Simulation summary

## CrFe2Ni (space group I4/mmm)
r2SCAN results
volume: 11.7 Å³ per atom

## Ga3GeSr (space group I4mm, No. 107)
r2SCAN results
shear modulus: 22.0 GPa
Young's modulus: 58.6 GPa
Poisson ratio: 0.33
density: 5.70 g/cm³
hydrostatic bulk modulus: 57.1 GPa
universal anisotropy index: 5.6

## NaNpS3Tl (space group P21/m, No. 11)
r2SCAN+rVV10 results
electron density of states mass: 9.9 m_e
effective density of conduction states at 300 K: 7.8e+20 per cm³
distance to the next conduction band of its spin: 0.00 eV
hole mass: 1.2 m_e
hole density of states mass: 2.5 m_e
effective density of valence states at 300 K: 1e+20 per cm³

## Rb2KLaCl6 (space group P21/c)
r2SCAN+rVV10 results
electron density of states mass: 37 m_e
effective density of conduction states at 300 K: 5.6e+21 per cm³
distance to the next conduction band: 0.00 eV
hole mass: 15 m_e
hole density of states mass: 16 m_e
effective density of valence states at 300 K: 1.6e+21 per cm³

## Al2La3Ni4 (space group C2/m, No. 12)
r2SCAN results
remark: metallic, and in good metals electrons carry most of the heat
bulk over shear modulus: 3.80
longitudinal sound speed: 4.08 km/s
transverse sound speed: 1.80 km/s
mean sound speed: 2.03 km/s
Debye temperature: 223 K
minimum lattice thermal conductivity: 0.58 W/(m K)

## CdCl5InMn (space group C2/c, No. 15)
r2SCAN+U+rVV10 results
nearest neighbours (Mn–Cl): 2.37 Å
nearest neighbours (Cd–Cl): 2.53 Å
nearest neighbours (In–Cl): 3.01 Å

## La3Ni2PtZn3 (space group P-62m, No. 189)
r2SCAN results
interband ε2 (0.5 eV): 101
interband ε2 (0.75 eV): 55
interband ε2 (1 eV): 35
interband ε2 (1.25 eV): 32
interband ε2 (1.5 eV): 25
interband ε2 (2 eV): 16

## CdP2 (space group P21/c, No. 14)
r2SCAN results
mean Bader basin volume (Cd): 22.8 Å³
mean Bader basin volume (P): 23.8 Å³

## AsGaO3 (space group Cm, No. 8)
HSE06 results
calculated band gap: 4.38 eV

## Ba(ClO4)2·3H2O (space group P63/m, No. 176)
r2SCAN results
energy above hull: 47 meV/atom
cohesive energy: 3.38 eV/atom
density: 2.94 g/cm³
measured: density 2.87 g/cm³

## Cs2MnI2Br4 (space group I4/mmm)
r2SCAN+U+rVV10 shifted to the HSE06 gap results
refractive index at long wavelengths: 2.60
electronic permittivity: 6.75
refractive index at 589 nm: 2.10
birefringence at long wavelengths: 0.233
birefringence at 589 nm: 1.090
onset of direct absorption at 1 per μm: 1.04 eV

## As2PSbSr6 (space group P21/c, No. 14)
r2SCAN+rVV10 results
mean Bader charge (Sr): 1.39 e
mean Bader charge (Sb): -2.06 e
mean Bader charge (As): -2.09 e
mean Bader charge (P): -2.12 e

## Ba2InLaO5 (space group Cmc21, No. 36)
r2SCAN results
electron effective mass: 0.45 electron masses

## BaLa2Te4 (space group Cmcm, No. 63)
r2SCAN+rVV10 results
bulk over shear modulus: 2.43
longitudinal sound speed: 3.30 km/s
transverse sound speed: 1.70 km/s
mean sound speed: 1.90 km/s
Debye temperature: 167 K
minimum lattice thermal conductivity: 0.32 W/(m K)

## Ge2MgPt4 (space group P42/mnm, No. 136)
r2SCAN results
states at the Fermi level: 0.49 per eV per atom

## Br4Cl2Fr2Nb (space group I4/mmm, No. 139)
HSE06 results
calculated band gap: 1.58 eV

## Mn2O7PV (space group Cm, No. 8)
r2SCAN+U results
site moments (Mn): 4.13 μB
site moments (V): 0.24 μB

## Ta2FePd9 (space group P4/mmm)
r2SCAN results
mean Bader basin volume (Ta): 12.8 Å³
mean Bader basin volume (Fe): 11.6 Å³
mean Bader basin volume (Pd): 15.9 Å³

## Ge2La7Ru2 (space group Imm2, No. 44)
r2SCAN results
absorption of a small sphere in water (400 to 700 nm): 13 μm²/μm³
absorption of a small sphere in water (700 to 1350 nm): 4.0 μm²/μm³

## MoO2-type O2Tc
r2SCAN results
electron mass (along c): 1.6 m_e
electron mass (along b): 2.0 m_e
electron mass (normal to the bc plane): 8.2 m_e

## MnPt2Te6 (space group C2/m, No. 12)
r2SCAN+rVV10 results
remark: metallic, and in good metals electrons carry most of the heat
bulk over shear modulus: 2.42
longitudinal sound speed: 2.61 km/s
transverse sound speed: 1.35 km/s
mean sound speed: 1.51 km/s
Debye temperature: 149 K
minimum lattice thermal conductivity: 0.33 W/(m K)

## Bi4Sc5Te (space group I4/m, No. 87)
r2SCAN+rVV10 results
plasma frequency: 3.02 eV
rms Fermi velocity: 5.67 ×10⁵ m/s
resistivity times mean free path: 31.1 ×10⁻¹⁶ Ω m²
lowest plasma frequency: 3.00 eV
highest plasma frequency: 3.04 eV
resistivity times mean free path along best axis: 30.0 ×10⁻¹⁶ Ω m²

## MoPt2Rh6 (space group C2/m, No. 12)
r2SCAN results
field gradient Vzz (Mo): 1.83 ×10²¹ V/m²
field gradient's asymmetry (Mo): 0.42
quadrupole coupling size (Mo): 0.972 MHz
highest NQR line (Mo): 0.282 MHz

## Ca2Ga3GePt2 (space group Cm, No. 8)
r2SCAN results
elastic constant (C46): 0.6 GPa